DFT results

With PBE0-D3(BJ)//ωB97X-D3(BJ), we obtain for the gas-phase EI fragmentation ZrH₃Cl + e⁻ → [ZrH₃]⁺ + Cl + 2e⁻ (remark: not checked against measurements) a thermochemical threshold energy at 0 K of 12.69 eV.
Calculations on the gas-phase reaction Cd(OMe)2 → CdH(OMe) + HCHO with CCSD(T)//PBE0-D3(BJ) (remark: not checked against measurements) yield a reaction enthalpy at 298 K of 63.4 kJ/mol.
With transition-state theory on optB88-vdW//r2SCAN+rVV10, we obtain for the reaction Mo(NtBu)2(NMe2)2 → Mo(NtBu)2(NMe2)* + NMe2* (Mo(NtBu)2(NMe2)2 = bis(tert-butylimido)bis(dimethylamido)molybdenum) at a full inhibitor layer of ethanol (bound by EtOH → C2H5O* + ½ H2; 5.9 per nm²), less one molecule per cell, on clean Mo(110) (1.54 nm² supercell, gas pressure 10 Pa) (remark: not checked against measurements; a lower path may exist; a product has no bond to the surface, and might desorb; from a constrained structure, not a true saddle; the inhibitors move aside, over an unknown barrier; the reference layer relaxed to a lower form; with estimated vibrations) a log10 of the reverse rate constant in s⁻¹ (250 °C) of -2.4.
With PBEsol ΔSCF on r2SCAN+rVV10 geometries, we obtain for a C atom (in CO; bonded to O, and to 2 Ru and Al of the surface) of reacted Mo(CO)6 (split into C5MoO5 (on Al and Ru) and CO (on Al and Ru)) on bare RuAl (110) substrate (1.00 nm⁻² coverage) (remark: not checked against measurements; other products may be lower) a core-level C 1s binding-energy shift (relative to C bonded to O and Mo in gaseous hexacarbonylmolybdenum, after adding the adsorbate-free surface's work function) of -2.97 eV.
With r2SCAN+rVV10//rev-vdW-DF2, we obtain for the decomposition of surface-bound CH₂OH to surface-bound HCHO and hydrogen adatom on Ni(111) (remark: not checked against measurements) a reaction energy (each species adsorbed separately) of -0.45 eV.
Calculations on an isolated pair of neutral Na and S atoms (lowest electronic state found, relative to the separate atoms) with scalar-relativistic LDA (remark: not checked against measurements) yield an interaction energy (0.125 Å apart) of 9060.5 eV, an interaction energy (0.15 Å apart) of 6676.1 eV, an interaction energy (0.2 Å apart) of 3928.2 eV, an interaction energy (0.25 Å apart) of 2468.6 eV, an interaction energy (0.3 Å apart) of 1640.3 eV and an interaction energy (0.35 Å apart) of 1148.9 eV.
Calculations on the IrCl(CO)₃ + AlI₂ → Ir(CO)₃ + AlClI₂ reaction with all species adsorbed on Al/Ir-terminated IrAl(110) with harmonic transition-state theory on rev-vdW-DF2 (remark: this method missed its lab check on barriers; only an estimate, as no saddle converged) yield a log10 of the forward rate constant in s⁻¹ (200 °C, per site at unit coverages) of 13.0, a log10 of the forward rate constant in s⁻¹ (300 °C, per site at unit coverages) of 13.1, a log10 of the forward rate constant in s⁻¹ (400 °C, per site at unit coverages) of 13.1 and a log10 of the backward rate constant in s⁻¹ (300 °C, per site at unit coverages) of 0.2.
Calculations on the etch step (*Si)SiCl3 + *Si-Cl → *Si-*Si + SiCl4(g), where the two that stay were already bonded before the step (SiCl4 leaving, with a neighbour's Cl; once the site has reacted with 2 HCl) on Si(100)-(2×1), with one Cl on each dimer atom (1.18 nm² cell) with rev-vdW-DF2//r2SCAN+rVV10 (remark: not checked against measurements; includes the strain of a crowded layer) yield a reaction energy (to the adsorbed products, before desorption) of 0.63 eV.
With PBEsol, we obtain for wurtzite AlN co-doped with Mg (4.17% of cation sites) and Hf (4.17% of cation sites) (zero stress, one Al₄₄Mg₂Hf₂N₄₈ special quasirandom structure (SQS)) a longitudinal sound speed along c at open circuit of 9.75 km/s.
Calculations on a Zn atom (bonded to 5 O; to 4 O without the defect; 3.83 Å from the defect) at interstitial H (charge +1; as a hydroxyl; nearest metals Zn at 2.4 Å, Zn at 2.4 Å, In at 2.6 Å, Zn at 2.7 Å and In at 2.9 Å) in amorphous InGaZnO₄ cooled from the melt at 3 K/ps with LAK on r2SCAN geometries (remark: such values missed their lab check; a learned potential made the glass) yield a quadrupole coupling C_Q of ⁶⁷Zn of -22.7 MHz.
With rev-vdW-DF2, we obtain for the band of the Hf-O stretch of OH bonded to Hf (mixed with the motion of the slab's own bonds; one mode per cell) at the reacting site before the step O-H* + ZnEt2 → O-ZnEt* + C2H6 on hydroxylated monoclinic HfO2(-111), with 2.3 terminal OH and 2.3 bridging OH per nm² (1.3 nm² cell) a mean length of the stretching bonds of 2.050 Å.
With r2SCAN+rVV10//rev-vdW-DF2, we obtain for CH₃OH on Al/Rh-terminated RhAl(110) (remark: the same calculation in rev-vdW-DF2 missed its lab check on binding energies) a harmonic free energy of adsorption at 10 Pa (200 °C) of 0.39 eV, a harmonic free energy of adsorption at 10 Pa (300 °C) of 0.62 eV and a harmonic free energy of adsorption at 10 Pa (400 °C) of 0.85 eV.
With B2GP-PLYP-D3(BJ)//ωB97X-D3(BJ), we obtain for the gas-phase dissociative electron attachment e⁻ + P(NMe2)3 → P(NMe2)2 + NMe2⁻ (remark: not checked against measurements) a thermochemical threshold energy at 0 K of 2.45 eV.
Calculations on oxygen vacancy in amorphous In–Ga–O (In:Ga = 2:1) (180-atom cell, configuration 5, Fermi energy at the conduction band edge, ½O₂ reference) with DD-PBE0 (remark: a learned potential made the glass; not checked against measurements) yield a formation energy at the most stable site (charge 0) of 2.15 eV.
Calculations on the gas-phase reaction Sn(tBu)(NMe2)3 + H2O → Sn(NMe2)3(OH) + isobutane with r2SCAN-D4//PBE0-D3(BJ) (remark: not checked against measurements) yield a reaction enthalpy at 298 K of -58.2 kJ/mol.
Calculations on the gas-phase reaction e + MnO → O⁺ + Mn + 2e with B2GP-PLYP-D3(BJ)//ωB97X-D3(BJ) (remark: not checked against measurements) yield a thermochemical threshold energy at 0 K of 16.87 eV.
With CCSD(T)//ωB97X-D3(BJ), we obtain for the gas-phase ion-pair formation e⁻ + MgH(OiPr) → Mg(OiPr)⁺ (rearranged) + H⁻ + e⁻ (remark: not checked against measurements) a thermochemical threshold energy at 0 K of 9.36 eV.
Calculations on cleavage of hydrogen from surface-bound TiHI₃, with TiI₃ and H both staying adsorbed, on Al₃Ti(110) terminated by aluminum with rev-vdW-DF2 (remark: this method puts whole depositions too far uphill) yield a reaction energy (each species adsorbed separately) of 0.27 eV.
With r2SCAN on HSE06 geometries, we obtain for the (Va_N–Hᵢ) defect complex in h-BN [P6₃/mmc, no. 194] (at the measured lattice, charge -1, spin 1/2, about Cs symmetry, nucleus: N with 3 B at 1.44 to 1.45 Å, 3.28 Å from the atom with the most spin, mean of 2 alike) a quadrupole coupling eQVzz/h of ¹⁴N of -0.12 MHz and a net spin on the atom (in its Voronoi cell) of 0.011 electrons.
Calculations on the gas-phase protolysis SiF4 + HCOOH → SiF3OCHO + HF with PW6B95-D3(BJ)//ωB97X-D3(BJ) (remark: the same calculation in ωB97M-V missed its lab check on activation energies; the saddle lies below the separated products) yield an activation enthalpy at 298 K (from separated reactants, singlet path) of 45.4 kJ/mol.
With r2SCAN+rVV10, we obtain for MeOH adsorbed on amorphous SiO2 with 2.1 OSiMe3 and 2.1 OH per nm² (adsorbed without dissociation, 0.69/nm²) (remark: distant slab atoms move, so it may depend on the cell's size; one small patch, and a learned potential made the glass; the surface is metastable, as it has a lower form) a deformation energy of the surface of 0.20 eV, a deformation energy of the adsorbate of 0.01 eV, an interaction energy of the deformed adsorbate and surface of -0.96 eV, a nonlocal dispersion term of the adsorption energy of -0.19 eV, a zero-point energy change on adsorption of 0.07 eV and a highest harmonic wavenumber of the adsorbate of 3575 cm-1.
With harmonic transition-state theory on RPBE//rev-vdW-DF2, we obtain for cleavage of hydrogen from surface-bound CNH, with CN and H both staying adsorbed, on NiSi₂(111) terminated by silicon a log10 of the forward rate constant in s⁻¹ (200 °C) of 10.0, a log10 of the forward rate constant in s⁻¹ (300 °C) of 10.7, a log10 of the forward rate constant in s⁻¹ (400 °C) of 11.2 and a log10 of the backward rate constant in s⁻¹ (300 °C, per site at unit coverages) of 2.9.
With ωB97M-V//ωB97X-D3(BJ), we obtain for the gas-phase dissociation SnH2Et2⁺ → SnH2Et⁺ + C2H5 (remark: not checked against measurements) a dissociation energy at 0 K of 1.18 eV.
Calculations on the gas-phase dissociation As(SiMe3)Cl2 → As(SiMe3)Cl + Cl with CCSD(T)//ωB97X-D3(BJ) (remark: not checked against measurements) yield a bond dissociation energy at 0 K of 3.20 eV.
Calculations on wurtzite GaN co-doped with Li (2.08% of cation sites) and Zr (4.17% of cation sites) (zero stress, one Ga₄₅Zr₂LiN₄₈ special quasirandom structure (SQS)) with r2SCAN+rVV10 yield a mean Bader charge of Ga of 1.66 e, a mean Bader charge of Zr of 2.31 e, a mean Bader charge of Li of 0.87 e and a mean Bader charge of N of -1.67 e.
Calculations on the gas-phase dissociative ionization e⁻ + SbMe2(NCO) → SbMe(NCO) + CH3⁺ + 2 e⁻ with CCSD(T)//ωB97X-D3(BJ) (remark: not checked against measurements) yield a thermochemical threshold energy at 0 K of 12.33 eV.
With RPBE//r2SCAN+rVV10, we obtain for the etch step (*Ge)2(*GeCl)GeCl + HF(g) → (*Ge)2GeClF + *GeHCl (HF breaking the Ge-Ge dimer bond) on germanium (100) surface in the 2×1 reconstruction with one chlorine atom at each end of every dimer (supercell cross-section 1.28 nm²) (remark: not checked against measurements) an adsorption energy before reaction (negative if bound) of 0.21 eV, a reaction energy (from the separated reactants to the product) of 1.26 eV and a reaction energy (from the separated reactants to the product, at the best site found) of 1.04 eV.
Calculations on the aqueous oxidation of the Si-H bond of Si-H on the dimer of a nine-atom cage cut from Si(100) and capped with H (a cluster model of silicon) by peracetic acid (3 further explicit waters, etchant at 1 mol/L, one-step oxidation) with LC-ωPBE-D3(BJ)/SMD//B3LYP-D4 (remark: this method missed its lab check; the change with temperature is unreliable; B3LYP-D4 and ωB97M-V disagree, so the saddle may be misplaced) yield a log10 of the Eyring rate per bond in s⁻¹ (80 °C, 1 mol/L of etchant) of -12.1.
With PBEsol (partly with r2SCAN force constants) + T-matrix and Boltzmann transport, we obtain for the point defect C_Al in wurtzite AlN (charge 0, spin moment 1 μB, C off-site after relaxation, direction-averaged) (remark: the same calculation in r2SCAN missed its lab check; leaves out scattering by the defect's spin or reorientation) a threshold defect concentration (lowering the lattice thermal conductivity at 300 K by 10%) of 1e+19 cm⁻³ and a threshold defect concentration (lowering the lattice thermal conductivity at 300 K by 50%) of 1.4e+20 cm⁻³.
With harmonic transition-state theory on RPBE//rev-vdW-DF2, we obtain for dissociation of adsorbed SiCH₃ into CH₃* and Si* on Al-terminated θ-CuAl₂(001) a log10 of the forward rate constant in s⁻¹ (200 °C) of 2.6, a log10 of the forward rate constant in s⁻¹ (300 °C) of 4.4, a log10 of the forward rate constant in s⁻¹ (400 °C) of 5.6 and a log10 of the backward rate constant in s⁻¹ (300 °C, per site at unit coverages) of 2.8.
With HSE06, we obtain for the (N_O–N_O) defect complex in anatase TiO₂ (most stable geometry for each charge state) (remark: the pair may not be bound; its two charges lie on unlike sites or axes; not checked against measurements) a transition level above the valence band top at a hydrostatic volume change of -1.5% (+2/-2) of 2.949 eV, a transition level above the valence band top at -2% biaxial strain in the (001) plane (+2/-2) of 3.061 eV and a transition level above the valence band top at -1% strain under uniaxial stress along [100] in the most favourable orientation (+2/-2) of 3.022 eV.
Calculations on the gas-phase ion-pair formation e⁻ + GaMe2(vinyl) → GaMe(vinyl)⁺ + CH3⁻ + e⁻ with PBE0-D3(BJ)//ωB97X-D3(BJ) (remark: not checked against measurements) yield a thermochemical threshold energy at 0 K of 9.19 eV.